Interstitial O next to interstitial O in zinc-blende SiGe in F-43m (an ordered alloy, charge 0, Cs symmetry, local vibrational mode: the 7th highest of 7, in a phonon gap) was studied in DFT-r2SCAN, where its displacement angle θ relative to ⟨100⟩ (one O of the two in the defect) equals 24 degrees.
The P-P pair (PTe–PTe) in CdTe (cadmium(II) telluride) (charge +1, C2v symmetry, local vibrational mode: the 5th highest of 5, shared by the defect's P and P) was studied in DFT-r2SCAN, where its displacement angle θ relative to ⟨100⟩ (one P of the two in the defect) equals 27 degrees.
B on Mg's site next to B on Mg's site in MgO in Fm-3m (charge -1, C2v symmetry, local vibrational mode: the 4th highest of 5, shared by the defect's B and B) was studied in DFT-r2SCAN, where its displacement angle θ relative to ⟨100⟩ (one B of the two in the defect) equals 4 degrees.